Simulation summary

[r2SCAN+rVV10] In4As3Se (space group I-42m): volume = 29.5 Å³ per atom
[r2SCAN meta-GGA] Nd2Ti3O9 (space group P-3c1): ρ = 5.60 g/cm³, formation energy with respect to competing phases = 50 meV/atom